Computed values

FeLi₂Te₂ (No. 115), spin-polarized, FM
functional: DFT (PBE)
near-Fermi-level density of states (DOS, window half-width ≈ 0.4 eV): 0.697 states/eV per atom
spin polarisation in the vicinity of the Fermi level: -81.55 %
largest local spin magnetic moment μ_spin: 3.290 Bohr magnetons

Al₁₂Ta (No. 204)
functional: DFT (PBE)
near-Fermi-level density of states (DOS, window half-width ≈ 0.4 eV): 0.460 states/eV per atom

Mo₄ZrRuN₆ (No. 156), uniaxial strain ε = -2% along [11̄00]
functional: DFT (PBE)
near-Fermi-level density of states (DOS, window half-width ≈ 0.4 eV): 0.545 states/eV per atom
energy difference ΔE with respect to the unstrained lattice: 4.672 meV per atom
uniaxial tensile stress (negative in compression): -7.182 GPa

WGeSi (No. 38), uniaxial strain ε = -1% along [010]
functional: DFT (PBE)
remark: doubtful
near-Fermi-level density of states (DOS, window half-width ≈ 0.4 eV): 0.206 states/eV per atom

TiWZr₂O₈ (No. 6)
functional: DFT (PBEsol)
remark: doubtful
near-Fermi-level density of states (DOS, window half-width ≈ 0.4 eV): 0.427 states/eV per atom
largest local spin magnetic moment μ_spin: 0.001 Bohr magnetons
spin polarisation in the vicinity of the Fermi level: 40.90 %

Al₄In₂N₅Sb (No. 156)
functional: rev-vdW-DF2
near-Fermi-level density of states (DOS, window half-width ≈ 0.4 eV): 0.115 states/eV per atom

Al₃Ni₂Co (No. 10)
functional: DFT-LDA
near-Fermi-level density of states (DOS, window half-width ≈ 0.4 eV): 0.556 states/eV per atom

Co₃Cd₃Mg₂O₈ (No. 6)
functional: DFT (PBEsol)
remark: not the ground state
near-Fermi-level density of states (DOS, window half-width ≈ 0.4 eV): 0.482 states/eV per atom
spin polarisation in the vicinity of the Fermi level: -88.46 %
largest local spin magnetic moment μ_spin: 2.396 Bohr magnetons

Mo₂Zr₃Si₃ (No. 193)
functional: revTPSS
near-Fermi-level density of states (DOS, window half-width ≈ 0.4 eV): 0.555 states/eV per atom

Pb3Si4C5Ge2 (Cm)
functional: DFT (PBE)
near-Fermi-level density of states (DOS, window half-width ≈ 0.4 eV): 0.262 states/eV per atom

Pt4GeSi3 (Pmc21), +1% uniaxial strain along [010]
functional: DFT (PBE)
remark: doubtful: the average over energy may be far from the value at the Fermi level itself, and can even change the other way
near-Fermi-level density of states (DOS, window half-width ≈ 0.4 eV): 0.269 states/eV per atom

CuGe₂Zn₃O₆ (No. 99), P = 3 GPa
functional: DFT-LDA
remark: doubtful
near-Fermi-level density of states (DOS, window half-width ≈ 0.4 eV): 0.160 states/eV per atom

Pt₄S₄Se₃Te (No. 156), keeping the Mo₄S₄Se₃Te lattice
functional: DFT-LDA
near-Fermi-level density of states (DOS, window half-width ≈ 0.4 eV): 0.616 states/eV per atom

VTiC₂ (No. 123)
functional: DFT (r2SCAN)
near-Fermi-level density of states (DOS, window half-width ≈ 0.4 eV): 0.412 states/eV per atom

NbTi₄Zr₂N₇ (No. 166), ε_biax = +1.5% in the (0001) plane
functional: DFT-LDA
near-Fermi-level density of states (DOS, window half-width ≈ 0.4 eV): 0.408 states/eV per atom

Al₆Cu₂Ru (No. 69)
functional: DFT (r2SCAN)
remark: doubtful
near-Fermi-level density of states (DOS, window half-width ≈ 0.4 eV): 0.431 states/eV per atom

Ga₂ThC (No. 166)
functional: r2SCAN+SOC
near-Fermi-level density of states (DOS, window half-width ≈ 0.4 eV): 0.377 states/eV per atom

Nb2WMoS8 (Pmm2)
functional: revTPSS
remark: doubtful
near-Fermi-level density of states (DOS, window half-width ≈ 0.4 eV): 0.434 states/eV per atom

ScMn2AlAs (I4mm), spins alternating (100) planes
functional: DFT (PBEsol)
near-Fermi-level density of states (DOS, window half-width ≈ 0.4 eV): 0.956 states/eV per atom
largest local spin magnetic moment μ_spin: 2.205 Bohr magnetons
energy difference ΔE with respect to the ferromagnetically initialised state: 135.0 meV per Mn atom

W₃NbS₄Se₄ (No. 6)
functional: r2SCAN+D3(BJ)
near-Fermi-level density of states (DOS, window half-width ≈ 0.4 eV): 0.231 states/eV per atom

Ti₇HfSi₈ (No. 6), ε_biax = -1.5% in the (001) plane
functional: DFT (PBE)
near-Fermi-level density of states (DOS, window half-width ≈ 0.4 eV): 0.393 states/eV per atom

Ni₃MnO₄ (No. 10), ε_biax = -1% in the (001) plane
functional: DFT (PBEsol)
near-Fermi-level density of states (DOS, window half-width ≈ 0.4 eV): 0.416 states/eV per atom
energy difference ΔE with respect to the unstrained lattice: 1.834 meV per atom
mean in-plane stress (negative in compression): -3.324 GPa

Ni₂Pt₂Co₂FeMn (No. 123), +2.4% biaxial strain parallel to (001), zero out-of-plane strain
functional: DFT (PBE)
near-Fermi-level density of states (DOS, window half-width ≈ 0.4 eV): 0.987 states/eV per atom
spin polarisation in the vicinity of the Fermi level: -33.74 %
largest local spin magnetic moment μ_spin: 3.439 Bohr magnetons
energy difference ΔE with respect to the unstrained lattice: 17.29 meV per atom
mean in-plane stress (negative in compression): 8.695 GPa

W₄V₃N₇ (No. 156), [0001] axis strained by +1.6%, remaining dimensions unchanged
functional: DFT (r2SCAN)
near-Fermi-level density of states (DOS, window half-width ≈ 0.4 eV): 0.432 states/eV per atom
energy difference ΔE with respect to the unstrained lattice: 6.062 meV per atom
uniaxial tensile stress (negative in compression): 12.60 GPa

Cr₃Mo₄TiN₈ (No. 156)
functional: optB86b-vdW
near-Fermi-level density of states (DOS, window half-width ≈ 0.4 eV): 0.570 states/eV per atom

TiTaGeSi3 (C222), -4.5% biaxial strain in the (010) plane
functional: DFT (PBEsol)
near-Fermi-level density of states (DOS, window half-width ≈ 0.4 eV): 0.290 states/eV per atom
energy difference ΔE with respect to the unstrained lattice: 99.07 meV per atom
mean in-plane stress (negative in compression): -26.29 GPa

Ni₂CoB₃ (No. 38)
functional: DFT (PBE)
near-Fermi-level density of states (DOS, window half-width ≈ 0.4 eV): 0.408 states/eV per atom

TiMn2 (P63/mmc)
functional: RPBE
near-Fermi-level density of states (DOS, window half-width ≈ 0.4 eV): 1.349 states/eV per atom

Ni₃CoSi₂ (No. 26), shear strain of +3% between the [100] and [010] directions
functional: DFT (PBEsol)
near-Fermi-level density of states (DOS, window half-width ≈ 0.4 eV): 0.529 states/eV per atom
energy difference ΔE with respect to the unstrained lattice: 2.716 meV per atom
tangential stress: 2.721 GPa

Nb₂HfN₃ (No. 10)
functional: rev-vdW-DF2
near-Fermi-level density of states (DOS, window half-width ≈ 0.4 eV): 0.410 states/eV per atom

ZrSi₅C₃Ge₃ (No. 6)
functional: DFT (PBE)
near-Fermi-level density of states (DOS, window half-width ≈ 0.4 eV): 0.305 states/eV per atom

Au₂Ba₃ (No. 148), ε_biax = +1% in the (0001) plane
functional: DFT-LDA
near-Fermi-level density of states (DOS, window half-width ≈ 0.4 eV): 0.840 states/eV per atom